When a Tc dopant on a Ti site (TcTi) in rutile titanium(IV) oxide (charge +1, spin 1, about C2 symmetry, nucleus: Ti with 6 O at 1.91 to 2.07 Å, 3.63 Å from the atom with the most spin, mean of 2 alike) is calculated with r2SCAN on HSE06 geometries (remark: not checked against measurements), the C_Q(⁴⁷Ti) is -21.9 MHz.